Calculated properties

a free-standing (101) film of 8 cation layers cut from polar orthorhombic (Pca21) Hf0.5Zr0.5O2, polar axis c, Hf and Zr in alternate planes, with 3 × (O replaced by NH) on each face per 37 Å² cell
functional: r2SCAN on r2SCAN+rVV10 geometries
remark: not checked against measurements
energy of the crystal that it was cut from relative to the bulk monoclinic (P21/c) phase: 54.6 meV per cation

a free-standing (001) film of 2 cation layers cut from tetragonal (P42/nmc) HfO2, indexed on a 3.6 × 3.6 × 5.2 Å cell, in-plane lattice relaxed, with areas as cut, bare, held to its symmetry
functional: PBEsol on r2SCAN+rVV10 geometries
remark: not checked against measurements
energy of the crystal that it was cut from relative to the bulk monoclinic (P21/c) phase: 134.8 meV per cation

a free-standing (111) film of 5 cation layers cut from cubic P-43m ZrO2, with 2 × (O replaced by NH) on each face per 45 Å² cell
functional: LDA on r2SCAN+rVV10 geometries
remark: not checked against measurements
energy of the crystal that it was cut from relative to the bulk monoclinic (P21/c) phase: 65.1 meV per cation